First-principles data

- indium phosphide, phosphorus-site silicon, q = -1: r2SCAN Si-In bond length (4 nearest In atoms) 2.55 Å, k$_{stretch}$(Si–In) for the 4 nearest In atoms 7.3 eV/Å²